ωB97X-D3(BJ) predicts that the protolytic elimination of HF from MoF5 + HCl to form MoClF4 in the gas phase has a Mo-F distance (reacting bond in the first reactant) of 1.81 Å, a Mo-F Mayer bond order (reacting bond in the first reactant) of 0.96, a Hirshfeld charge on the Mo in the first reactant of 1.08 e, a H-Cl distance (reacting bond in the second reactant) of 1.28 Å and a H-Cl Mayer bond order (reacting bond in the second reactant) of 0.99. transition-state theory with Eckart tunneling on PBE0-D3(BJ)//ωB97X-D3(BJ) predicts that the gas-phase reaction MoOCl4 + Si(OOH)(OSiH3)3 → MoO(OOSi(OSiH3)3)Cl3 + HCl (second reactant: a molecular model of a hydroperoxide; surface modeled: silica) (remark: not checked against measurements) has a log10 of the rate constant in cm³ molecule⁻¹ s⁻¹ (100 °C, high-pressure limit) of -17.6, a log10 of the rate constant in cm³ molecule⁻¹ s⁻¹ (200 °C, high-pressure limit) of -17.4, a log10 of the rate constant in cm³ molecule⁻¹ s⁻¹ (300 °C, high-pressure limit) of -17.3 and a log10 of the rate constant in cm³ molecule⁻¹ s⁻¹ (400 °C, high-pressure limit) of -17.2. LDA on r²SCAN+rVV10 geometries gives the 180° polarization domain wall on (21-30) in wurtzite-structure Al0.796Sc0.204N (an IDB* with a kink every 2½ cells, whose step moves those kinks, one random arrangement of 216 sites) (remark: not checked against measurements) a wall energy of 226 mJ/m². r²SCAN gives off-center O on Ni's site in NiAl [Pm-3m] (remark: not checked against measurements) a formation energy relative to that of O's most stable site (extreme Ni-rich limit, where a native defect costs no energy) of 0.00 eV, a formation energy relative to that of O's most stable site (extreme Al-rich limit, where a native defect costs no energy) of 0.00 eV and a formation energy relative to that of O's most stable site (chemical potentials midway between their two extremes) of 0.00 eV. GGA-PBEsol gives Sc-doped m-ZrO2 (P21/c), 6.25 cat% Sc, with 1.56% compensating O vacancies (clamped to the polar phase's (001) plane at -2% biaxial strain, in its own lowest orientation, one quasi-random Zr30Sc2O63 cell) (remark: not checked against measurements) a shortest edge of the pseudocubic cell of 4.949 Å, a middle edge of the pseudocubic cell of 5.141 Å and a longest edge of the pseudocubic cell of 5.373 Å. PBEsol on HSE06 geometries gives the mean line of the regular O atoms inside the ZnO in a stack of amorphous Al2O3 on ZnO(11-20) (remark: one small model of the interface) a standard deviation over atoms of the initial-state O 1s shift of 0.04 eV. B2GP-PLYP-D3(BJ)//ωB97X-D3(BJ) predicts that the gas-phase ion-pair dissociation e⁻ + SrCl2 → SrCl⁺ + Cl⁻ + e⁻ (remark: not checked against measurements) has a thermochemical threshold energy at 0 K of 6.87 eV. r²SCAN predicts that RuAl (CsCl prototype), Σ3 (111)[1-10] symmetric tilt grain boundary, Ni on Ru site (substituting for Ru 1.2 Å from the boundary plane, one solute atom per 0.62 nm²) (remark: not checked against measurements) has a segregation energy from a substitutional site in bulk RuAl (negative if bound) of 0.18 eV. ωB97M-V//PBE0-D3(BJ) predicts that the gas-phase reaction Si(NMe2)3(OMe) → SiH(NMe2)3 + HCHO (remark: not checked against measurements) has an activation enthalpy at 298 K (one step) of 312.5 kJ/mol, a Gibbs energy of activation at 298 K and 1 bar (one step) of 318 kJ/mol, a Gibbs energy of activation at 500 K and 1 bar (one step) of 321 kJ/mol and a Gibbs energy of activation at 700 K and 1 bar (one step) of 323 kJ/mol. DD-PBE0 predicts that interstitial hydrogen in amorphous indium gallium zinc oxide (In:Ga:Zn = 1:1:2) (162-atom sample no. 3) (remark: a learned potential made the glass; the activation energy is too high, to judge by measurements) has a long-range migration barrier from the deepest site (charge +1) of 1.08 eV. RPBE//r²SCAN+rVV10 gives the removal of one surface atom as HfF4(g) on hydroxylated monoclinic HfO2 (001) surface with 7.6 bridging OH/nm², after uptake of 5.7 HF/nm² (1.05 nm² cell) (remark: not checked against measurements; a rebuilt layer, which a real surface needn't reach; an upper bound) a removal energy (at the easiest site found, with any ligands taken from the surface) of 2.92 eV. transition-state theory on rev-vdW-DF2//r²SCAN+rVV10 gives tetraisopropoxohafnium adsorbed on a full inhibitor layer of aniline (bound by aniline → C6H6N* + ½ H2; 5.4 per nm²) on clean Cu(111) surface (1.48 nm² cell) (remark: not checked against measurements; with estimated vibrations) a log10 of the rate constant of molecular desorption in s⁻¹ (150 °C) of 12.5. r²SCAN+rVV10 gives CoCp2 adsorbed on bare Ge(100), with buckled dimers (p(2×2)) (coverage 0.78 per nm², intact) (remark: partly dissociated, with a bond stretched by over 18%; a dense layer's value rather than a lone molecule's) a net Bader charge on the adsorbate of -0.13 e, a vacuum level shift on adsorption of -0.60 eV and a magnitude of the adsorbate's Hirshfeld spin moment of 1.02 μB. HSE06 (partly with r²SCAN force constants) + T-matrix and Boltzmann transport gives interstitial N in cubic boron monoarsenide (charge -1, no free-carrier scattering, 1e20 defects/cm³) (remark: the same calculation in r2SCAN missed its lab check on dopants that give free carriers; from a small supercell, whose images affect the defect strongly; rough, as an atom is too loosely held to be harmonic; rough, as it relaxed to another structure than r2SCAN's; that move may be an artifact of one k-point; rough, as its distortion may be an artifact of one k-point) a reduction of the lattice thermal conductivity at 300 K of 87 % and an added thermal resistivity at 300 K of 4.2 m K/kW. ωB97M-V//ωB97X-D3(BJ) predicts that the gas-phase dissociative ionization e⁻ + MoO2EtCl → MoO2Cl + C2H5⁺ + 2 e⁻ (remark: not checked against measurements) has a thermochemical threshold energy at 0 K of 10.78 eV. PBEsol ΔSCF on r²SCAN+rVV10 geometries gives a C atom (bonded to 3 F, and to Ru of the surface) of intact adsorbed CF3 on clean Ru(0001) surface (coverage 0.99 per nm²) (remark: not checked against measurements) a core-level C 1s binding-energy shift (relative to C bonded to 4 H in gaseous CH4, after adding the adsorbate-free surface's work function) of 3.77 eV. a collision-limit estimate on CCSD(T)//PBE0-D3(BJ) predicts that the gas-phase reaction AsMe2(tBu) → AsMe2 + tBu (remark: not checked against measurements) has a log10 of an upper bound on the high-pressure rate constant in s⁻¹ (200 °C) of -7.2, a log10 of an upper bound on the high-pressure rate constant in s⁻¹ (300 °C) of -2.5 and a log10 of an upper bound on the high-pressure rate constant in s⁻¹ (400 °C) of 0.9. transition-state theory on ωB97M-V//r²SCAN+rVV10 predicts that MoO2Cl2 adsorbed on a full inhibitor layer of butanoic acid (bound by nPrCOOH + OH* → C4H7O2* + H2O; 3.4 per nm²) on amorphous SiO2 film surface with an areal OH density of 4.1/nm² (1.45 nm² cell, gas at 10 Pa) (remark: not checked against measurements; one patch of a glass that a learned potential made; the slab has a lower form; with estimated vibrations) has a log10 of the equilibrium fractional coverage by the intact molecule, ignoring reactions (400 °C) of -7.5. r²SCAN + T-matrix and Boltzmann transport gives Al on the Si site in zinc blende carborundum (charge -1, no free-carrier scattering, 1e20 defects/cm³) (remark: this method missed its lab check on dopants that give free carriers) a lattice thermal conductivity at 300 K (with only the defect's mass change) of 504 W/(m K). r²SCAN+rVV10 predicts that wurtzite-structure GaN with 50% of its cation sites occupied by Sc ((0001) film at +1% biaxial strain, one quasi-random Ga24Sc24N48 cell, lowest unconstrained path found for polarization reversal in 48 formula units) has a volume per cation site (at the transition state) of 24.95 Å³, a c/a ratio (at the transition state) of 1.445 and a theoretical band gap (at the transition state) of 2.46 eV. r²SCAN + a Boltzmann size-effect model gives Be2Ta3 [P4/mbm] ((101) top surface, current in that plane and perpendicular to [010], single crystal with fully diffuse surfaces) (remark: not checked against measurements; its bulk resistivity comes from a calculation that missed its lab check; the phonons aren't converged) a square-wire resistivity at 295 K (5 nm wide) of 58.5 μΩ cm, a square-wire resistivity at 295 K (10 nm wide) of 46.1 μΩ cm and a square-wire resistivity at 295 K (20 nm wide) of 40.2 μΩ cm. r²SCAN+rVV10 gives a free-standing (011) film of 12 cation layers cut from non-polar orthorhombic (Pbcn) ZrO2 (indexed on a 5.0 × 5.6 × 5.2 Å cell, bare) (remark: not checked against measurements; the Pbcn crystal isn't quite a minimum; the film left that phase as it relaxed, and what it became depends on the search) a mean bond length in cation layer 1 (counted from the surface, mean of both faces) of 2.038 Å, a mean bond length in cation layer 2 (counted from the surface, mean of both faces) of 2.120 Å, a mean bond length in cation layer 3 (counted from the surface, mean of both faces) of 2.127 Å, a mean bond length in cation layer 4 (counted from the surface, mean of both faces) of 2.125 Å, a mean bond length in cation layer 5 (counted from the surface, mean of both faces) of 2.129 Å and a mean bond length in cation layer 6 (counted from the surface, mean of both faces) of 2.125 Å. r²SCAN+rVV10 predicts that Rh(111) with adsorbed HI and no other surface species or termination layer (coverage 1.01 per nm², intact) (remark: at best metastable, as a reacted form is lower in r2SCAN+rVV10) has a deformation energy of the surface of 0.08 eV, a deformation energy of the adsorbate of 0.05 eV, an interaction energy of the deformed adsorbate and surface of -1.10 eV, a nonlocal dispersion term of the adsorption energy of -0.34 eV, a zero-point energy change on adsorption of 0.02 eV and a highest harmonic wavenumber of the adsorbate of 1804 cm-1. GGA-PBEsol predicts that B1-phase AlN with Y occupying 33.3% of cation sites (stress-free, one quasi-random Al32Y16N48 cell) (remark: the same calculation in r2SCAN+rVV10 missed its lab check) has an energy relative to the wurtzite phase of 218.7 meV per formula unit.